Crystal	Symmetry	Case	Theory	Remark	Result
*CH$_3$CH$_2$I → *C$_2$H$_5$ + *I on CH$_2$CHCH$_2$*-precovered Mo(110), 2.7 CH$_2$CHCH$_2$* nm⁻²	-	slab area 1.12 × 10⁻¹⁴ cm² per cell	harmonic transition-state theory on optB88-vdW//rev-vdW-DF2	the same calculation in rev-vdW-DF2 missed its lab check on clean surfaces' barriers; any barrier to entering the layer is left out	log10 of the unblocked reaction probability per gas-surface encounter at 300 °C (no blocking by the layer) 0.0
freestanding (101)-oriented rutile GeO$_2$ (P42/mnm) film 10 cation layers thick	-	adsorbate-free	r2SCAN+rVV10	not checked against measurements	surface energy γ (mean of both faces) 2.1 J/m²; formation energy from the bulk rutile polymorph (P42/mnm) 298.4 meV per cation; absolute vacuum-level difference between the two surfaces 0.01 eV
Si$_{0.5}$Ge$_{0.5}$(100) with OH on the Si atom and H on the Ge atom of every dimer, alternating sides along the row	-	those unreacted Ge-H bonds that were held in place (3 per cell) around the step O-H* + HfCl4 → O-HfCl3* + HCl, computational cell 1.2 nm² in area	finite-field PBEsol	not checked against measurements; one random arrangement of the alloy; the product may have lower forms; each bond is taken as a local mode	summed IR stretch intensity (after the step, E ⊥ surface) 62 km/mol
aluminium nitride	-	Zr$_{\mathrm{Al}}$–H$_{\mathrm{i}}$, charge -1, spin 1/2, about Cs symmetry, nucleus: N with 3 Al at 1.84 to 1.85 Å and 1 Zr at 2.20 Å, 2.2 Å from the atom with the most spin	PBEsol on HSE06 geometries	-	¹⁴N isotropic hyperfine coupling constant -0.90 MHz; ¹⁴N anisotropic hyperfine constant b (A∥ = a + 2b) 1.34 MHz; ¹⁴N quadrupole coupling constant e²qQ/h -0.87 MHz; N↑ − N↓ in the atom's Voronoi cell 0.042 electrons
alpha-quartz silicon(IV) oxide	P3$_2$21	C$_{\mathrm{Si}}$–V$_{\mathrm{O}}$, net spin moment: 1 μB for charge -1, 0 μB for charge -2	DD-r2SCAN	it has rearranged away from the named sites	charge-state transition level (-1/-2) referenced to the VBM 9.48 eV; charge-state transition level (-1/-2) under the CBM 1.10 eV
bare Al(111) surface	-	F atom (bonded to Mo; F-Mo 1.85 Å) of intact adsorbed MoF6, surface coverage 0.91 nm⁻²	r2SCAN on r2SCAN+rVV10 geometries	at best metastable, as a reacted form is lower	atoms-in-molecules (AIM) charge on F in the ground state -0.59 e; q$_{Bader}$(F) with the core hole (hole charge included) 0.02 e; increase in the adsorbate's Bader electron population with the core hole (an overestimate of the charge transfer) 0.84
bixbyite diindium trioxide	Ia$\bar{3}$	N$_{\mathrm{O}}$, net spin moment: 0 μB for charge +5, 1 μB for charge +4	HISS	it has rearranged away from the named sites; an unsure charge correction; the same atoms are lower as another defect; the host also self-traps holes; such barriers missed their lab check, and real ones can be far lower	classical barrier for hole capture at charge state +4 (configuration-coordinate diagram) 0.17 eV; activation barrier for capture of a hole at charge +4, Marcus model 0.16 eV
bare amorphous InGaZnO4	-	band of the antisymmetric C-H stretch of CH3 bonded to Al (4 modes per cell) at the reacting site before the step AlMe2* → AlMe* + Me* (earlier: AlMe3 monomer dissociates at its bond to Me), 1.2 nm² cell	r2SCAN+rVV10	not checked against measurements; one small patch, and a learned potential made the glass	IR band intensity per simulation cell (electric field along the surface normal) 12 km/mol